First-principles data

HISS gives tetragonal ordered BeSn0.5Si0.5As2 (No. 82) a bulk elastic modulus of 81 GPa.

SevenNet-l3i5 (machine-learned potential) predicts that tetragonal TaIr (No. 123) has a bulk elastic modulus of 287 GPa.

HSE06 hybrid DFT gives tetragonal NbZrTa2Si2 (No. 107) a bulk elastic modulus of 184 GPa.

DFT (PBEsol) gives tetragonal Al3P2N (No. 115) a bulk elastic modulus of 113 GPa.

PET-OMAD-S (machine-learned potential) gives orthorhombic In2GaBSbP3 (No. 25) a bulk elastic modulus of 73 GPa.

MACE-MPA-0 (machine-learned potential) gives Ta3Ir6Cu2Au (Immm) a bulk elastic modulus of 271 GPa.

MACE-MPA-0 (machine-learned potential) predicts that LaYS2 (P4/mmm) has a bulk elastic modulus of 85 GPa.

HSE06 hybrid DFT predicts that cubic MnAu2Ga (No. 225) has a bulk elastic modulus of 110 GPa.

DFT (PBEsol) gives monoclinic Pb6Se5 (No. 12) a bulk elastic modulus of 38 GPa.

HISS predicts that cubic FeRhCoSi (No. 216) (remark: doubtful: the cell is unstable against strain in DFT) has a bulk elastic modulus of 218 GPa.

PET-MAD-S 1.6 (machine-learned potential) gives monoclinic Rb2Ra2S2O (No. 8) a bulk elastic modulus of 20 GPa.

DFT (PBEsol) predicts that orthorhombic hafnium germanate (HfGeO4) (No. 65) has a bulk elastic modulus of 226 GPa. In the lab, HfGeO4 (I41/a) shows a bulk modulus of 242 GPa.

MACE-MPA-0 (machine-learned potential) predicts that cubic Sn6SiO8 (No. 216) has a bulk elastic modulus of 25 GPa.

DFT (PBEsol) gives orthorhombic VAu (No. 51) a bulk elastic modulus of 203 GPa.

DFT (PBEsol) predicts that monoclinic LaAuS3 (No. 11) has a bulk elastic modulus of 48 GPa.

DFT (PBEsol) predicts that trigonal Ga5AlPSb5 (No. 156) has a bulk elastic modulus of 55 GPa.